First-principles data

With DFT-r2SCAN, we obtain for LiCdInO3 (P21/m) an electron DOS effective mass of 0.29 m_e, an effective density of states in the conduction band at 300 K of 3.9e+18 cm⁻³, a ΔE to next CB of 2.75 eV, a hole effective mass m_h* of 1.8 m_e, a m_dh* of 5.7 m_e and an effective density of states in the valence band at 300 K of 3.5e+20 cm⁻³.

Calculations on Na2 Sb1 Se4 Tm1 (P2/m, no. 10) with r²SCAN+rVV10 yield an electron DOS effective mass of 0.57 m_e, an effective density of states in the conduction band at 300 K of 1.1e+19 cm⁻³, a ΔE to next CB of 0.83 eV, a hole effective mass m_h* of 0.50 m_e, a m_dh* of 0.73 m_e and an effective density of states in the valence band at 300 K of 1.6e+19 cm⁻³.

With DFT-r2SCAN, we obtain for the thallium aluminum oxide TlAlO2 (R32, no. 155) an electron DOS effective mass of 3.0 m_e, an effective density of states in the conduction band at 300 K of 1.3e+20 cm⁻³, a ΔE to next CB of 1.33 eV, a hole effective mass m_h* of 1.3 m_e, a m_dh* of 1.4 m_e and an effective density of states in the valence band at 300 K of 4.4e+19 cm⁻³.

Calculations on the lithium platinum ruthenium oxide Li4PtRuO6 (C2, no. 5) with DFT-r2SCAN yield an electron DOS effective mass of 6.3 m_e, an effective density of states in the conduction band at 300 K of 4e+20 cm⁻³, an energy distance to the next-lowest conduction band with the same spin orientation of 0.12 eV, a hole effective mass m_h* of 8.9 m_e, a m_dh* of 8.7 m_e and an effective density of states in the valence band at 300 K of 6.4e+20 cm⁻³.

Calculations on As1 K1 P2 Zn4 (R-3m, no. 166) with DFT-r2SCAN yield an electron DOS effective mass of 2.2 m_e, an effective density of states in the conduction band at 300 K of 8.1e+19 cm⁻³, a ΔE to next CB of 0.55 eV, a hole effective mass m_h* of 0.53 m_e, a m_dh* of 1.2 m_e and an effective density of states in the valence band at 300 K of 3.3e+19 cm⁻³.

Calculations on Mg1 O4 Te1 (Cmmm, no. 65) with DFT-r2SCAN yield an electron DOS effective mass of 0.34 m_e, an effective density of states in the conduction band at 300 K of 4.9e+18 cm⁻³, a ΔE to next CB of 2.56 eV, a hole effective mass m_h* of 1.7 m_e, a m_dh* of 1.7 m_e and an effective density of states in the valence band at 300 K of 5.3e+19 cm⁻³.

Calculations on the barium nickel platinum oxide Ba2NiPtO6 (P-3m1, no. 164) with r²SCAN+U yield an electron DOS effective mass of 4.5 m_e, an effective density of states in the conduction band at 300 K of 2.4e+20 cm⁻³, a ΔE to next CB of 0.17 eV, a hole effective mass m_h* of 4.3 m_e, a m_dh* of 11 m_e and an effective density of states in the valence band at 300 K of 9.1e+20 cm⁻³.

With DFT-r2SCAN, we obtain for Zn3(VO)2(PO4)4 (Fmm2) an electron DOS effective mass of 4.4 m_e, an effective density of states in the conduction band at 300 K of 2.3e+20 cm⁻³, a ΔE to next CB of 0.18 eV, a hole effective mass m_h* of 13 m_e, a m_dh* of 8.7 m_e and an effective density of states in the valence band at 300 K of 6.4e+20 cm⁻³.

With r²SCAN+rVV10, we obtain for the potassium zirconium selenide K2ZrSe3 (Cmcm, no. 63) an electron DOS effective mass of 1.2 m_e, an effective density of states in the conduction band at 300 K of 3.3e+19 cm⁻³, a ΔE to next CB of 0.97 eV, a hole effective mass m_h* of 0.69 m_e, a m_dh* of 1.3 m_e and an effective density of states in the valence band at 300 K of 3.6e+19 cm⁻³.

With r²SCAN+rVV10, we obtain for C10H11NO4 (P-1, no. 2) an electron DOS effective mass of 3.6 m_e, an effective density of states in the conduction band at 300 K of 1.7e+20 cm⁻³, a ΔE to next CB of 0.35 eV, a hole effective mass m_h* of 4.9 m_e, a m_dh* of 5.4 m_e and an effective density of states in the valence band at 300 K of 3.2e+20 cm⁻³.

With r²SCAN+rVV10, we obtain for C22H18Br2N2O8 (C2/m, no. 12) an electron DOS effective mass of 5.9 m_e, an effective density of states in the conduction band at 300 K of 3.6e+20 cm⁻³, a ΔE to next CB of 0.69 eV, a hole effective mass m_h* of 20 m_e, a m_dh* of 12 m_e and an effective density of states in the valence band at 300 K of 1.1e+21 cm⁻³.

Calculations on (H3O)NO3 (Pna21) with r²SCAN+rVV10 yield an electron DOS effective mass of 7.7 m_e, an effective density of states in the conduction band at 300 K of 5.3e+20 cm⁻³, a ΔE to next CB of 0.00 eV, a m_dh* of 45 m_e, an effective density of states in the valence band at 300 K of 7.5e+21 cm⁻³ and an energy offset between the first and second valence bands of 0.00 eV.

Calculations on Rb6Br2Cl3F (C2/m) with r²SCAN+rVV10 yield an electron DOS effective mass of 0.43 m_e, an effective density of states in the conduction band at 300 K of 7.2e+18 cm⁻³, a ΔE to next CB of 1.25 eV, a hole effective mass m_h* of 4.2 m_e, a m_dh* of 4.8 m_e and an effective density of states in the valence band at 300 K of 2.7e+20 cm⁻³.

Calculations on Ag1 In1 O6 Se2 (Pnma, no. 62) with DFT-r2SCAN yield an electron DOS effective mass of 0.93 m_e, an effective density of states in the conduction band at 300 K of 2.2e+19 cm⁻³, a ΔE to next CB of 0.14 eV, a hole effective mass m_h* of 5.9 m_e, a m_dh* of 11 m_e and an effective density of states in the valence band at 300 K of 9.5e+20 cm⁻³.

Calculations on Ba1 Co1 O8 Se2 (R-3, no. 148) with r²SCAN+U yield an electron DOS effective mass of 0.36 m_e, an effective density of states in the conduction band at 300 K of 5.4e+18 cm⁻³, an energy distance to the next-lowest conduction band with the same spin orientation of 0.50 eV, an energy separation to the opposite-spin conduction band minimum of 0.06 eV, a hole effective mass m_h* of 5.9 m_e and a m_dh* of 9.6 m_e.

With r²SCAN+rVV10, we obtain for the mercury beryllium telluride Hg3BeTe4 (I-42m, no. 121) an electron DOS effective mass of 0.047 m_e, an effective density of states in the conduction band at 300 K of 2.6e+17 cm⁻³, a ΔE to next CB of 1.16 eV, a hole effective mass m_h* of 0.43 m_e, a m_dh* of 0.84 m_e and an effective density of states in the valence band at 300 K of 1.9e+19 cm⁻³.

With r²SCAN+U+rVV10, we obtain for the mercury iron chloride HgFe2Cl8 (C2/m, no. 12) an electron DOS effective mass of 13 m_e, an effective density of states in the conduction band at 300 K of 1.2e+21 cm⁻³, an energy distance to the next-lowest conduction band with the same spin orientation of 0.08 eV, a hole effective mass m_h* of 2.5 m_e, a m_dh* of 3.7 m_e and an effective density of states in the valence band at 300 K of 1.8e+20 cm⁻³.

Calculations on the cerium aluminum sulfide Ce3AlS6 (Cmc21, no. 36) with DFT-r2SCAN yield an electron DOS effective mass of 6.7 m_e, an effective density of states in the conduction band at 300 K of 4.3e+20 cm⁻³, an energy distance to the next-lowest conduction band with the same spin orientation of 0.00 eV, an energy separation to the opposite-spin conduction band minimum of 0.40 eV, a m_dh* of 17 m_e and an effective density of states in the valence band at 300 K of 1.8e+21 cm⁻³.

With r²SCAN+rVV10, we obtain for CsCdScSe3 (P21/m) an electron DOS effective mass of 2.2 m_e, an effective density of states in the conduction band at 300 K of 8.5e+19 cm⁻³, a ΔE to next CB of 0.17 eV, a hole effective mass m_h* of 1.0 m_e, a m_dh* of 1.5 m_e and an effective density of states in the valence band at 300 K of 4.7e+19 cm⁻³.

With DFT-r2SCAN, we obtain for the zinc zirconium oxide ZnZrO3 (R-3c, no. 167) an electron DOS effective mass of 0.51 m_e, an effective density of states in the conduction band at 300 K of 9.1e+18 cm⁻³, a ΔE to next CB of 0.56 eV, a hole effective mass m_h* of 1.8 m_e, a m_dh* of 4.7 m_e and an effective density of states in the valence band at 300 K of 2.6e+20 cm⁻³.

Calculations on Cs2LiAsO4 (Cmc21) with DFT-r2SCAN yield an electron DOS effective mass of 0.44 m_e, an effective density of states in the conduction band at 300 K of 7.4e+18 cm⁻³, a ΔE to next CB of 1.41 eV, a hole effective mass m_h* of 7.7 m_e, a m_dh* of 12 m_e and an effective density of states in the valence band at 300 K of 1e+21 cm⁻³.

With DFT-r2SCAN, we obtain for TlSe-type KInS2 (I4/mcm) an electron DOS effective mass of 0.33 m_e, an effective density of states in the conduction band at 300 K of 4.7e+18 cm⁻³, a ΔE to next CB of 1.40 eV, a hole effective mass m_h* of 1.2 m_e, a m_dh* of 3.7 m_e and an effective density of states in the valence band at 300 K of 1.8e+20 cm⁻³.

With DFT-r2SCAN, we obtain for As4 Be1 Cd1 Ge2 (I-4, no. 82) an electron DOS effective mass of 0.36 m_e, an effective density of states in the conduction band at 300 K of 5.4e+18 cm⁻³, a ΔE to next CB of 0.64 eV, a hole effective mass m_h* of 0.33 m_e, a m_dh* of 0.78 m_e and an effective density of states in the valence band at 300 K of 1.7e+19 cm⁻³.

With DFT-r2SCAN, we obtain for the calcium silver vanadium oxide CaAgVO4 (Pnma, no. 62) an electron DOS effective mass of 2.5 m_e, an effective density of states in the conduction band at 300 K of 9.9e+19 cm⁻³, a ΔE to next CB of 0.00 eV, a hole effective mass m_h* of 1.9 m_e, a m_dh* of 4.1 m_e and an effective density of states in the valence band at 300 K of 2.1e+20 cm⁻³.

With DFT-r2SCAN, we obtain for the radium lutetium protactinium oxide Ra2LuPaO6 (Fm-3m, no. 225) an electron DOS effective mass of 36 m_e, an effective density of states in the conduction band at 300 K of 5.3e+21 cm⁻³, a ΔE to next CB of 0.55 eV, a hole effective mass m_h* of 1.1 m_e, a m_dh* of 11 m_e and an effective density of states in the valence band at 300 K of 9e+20 cm⁻³.

With r²SCAN+U+rVV10, we obtain for NaAg2CrBr6 (R3) an electron DOS effective mass of 5.7 m_e, an effective density of states in the conduction band at 300 K of 3.4e+20 cm⁻³, an energy distance to the next-lowest conduction band with the same spin orientation of 0.05 eV, an energy separation to the opposite-spin conduction band minimum of 1.51 eV, a hole effective mass m_h* of 3.9 m_e and a m_dh* of 9.7 m_e.

Calculations on As1 Cd1 Cu1 H1 O5 (Pnma, no. 62) with DFT-r2SCAN yield an electron DOS effective mass of 4.2 m_e, an effective density of states in the conduction band at 300 K of 2.1e+20 cm⁻³, an energy distance to the next-lowest conduction band with the same spin orientation of 0.00 eV, a hole effective mass m_h* of 4.5 m_e, a m_dh* of 4.1 m_e and an effective density of states in the valence band at 300 K of 2.1e+20 cm⁻³.

With r²SCAN+rVV10, we obtain for Rb2YPuSe4 (P2/m) an electron DOS effective mass of 7.8 m_e, an effective density of states in the conduction band at 300 K of 5.4e+20 cm⁻³, an energy distance to the next-lowest conduction band with the same spin orientation of 0.15 eV, an energy separation to the opposite-spin conduction band minimum of 0.79 eV, a hole effective mass m_h* of 0.71 m_e and a m_dh* of 0.68 m_e.

With r²SCAN+U, we obtain for B2 Ba2 Fe2 Mg1 O18 P4 (P1, no. 1) an electron DOS effective mass of 4.2 m_e, an effective density of states in the conduction band at 300 K of 2.2e+20 cm⁻³, an energy distance to the next-lowest conduction band with the same spin orientation of 0.11 eV, an energy separation to the opposite-spin conduction band minimum of 0.30 eV, a m_dh* of 13 m_e and an effective density of states in the valence band at 300 K of 1.2e+21 cm⁻³.

Calculations on the lanthanum copper selenide LaCu3Se3 (R-3, no. 148) with DFT-r2SCAN yield an electron DOS effective mass of 2.1 m_e, an effective density of states in the conduction band at 300 K of 7.6e+19 cm⁻³, a ΔE to next CB of 0.21 eV, a hole effective mass m_h* of 0.70 m_e, a m_dh* of 1.3 m_e and an effective density of states in the valence band at 300 K of 3.8e+19 cm⁻³.

With DFT-r2SCAN, we obtain for NaEuAsS4 (Ama2) an electron DOS effective mass of 1.4 m_e, an effective density of states in the conduction band at 300 K of 4.1e+19 cm⁻³, an energy distance to the next-lowest conduction band with the same spin orientation of 0.30 eV, a m_dh* of 20 m_e, an effective density of states in the valence band at 300 K of 2.3e+21 cm⁻³ and a separation of the two highest valence bands in the VBM spin channel of 0.00 eV.

With r²SCAN+rVV10, we obtain for Br5 I1 Rb2 Tc1 (I4mm, no. 107) an electron DOS effective mass of 2.9 m_e, an effective density of states in the conduction band at 300 K of 1.3e+20 cm⁻³, an energy distance to the next-lowest conduction band with the same spin orientation of 0.07 eV, a hole effective mass m_h* of 1.2 m_e, a m_dh* of 2.9 m_e and an effective density of states in the valence band at 300 K of 1.2e+20 cm⁻³.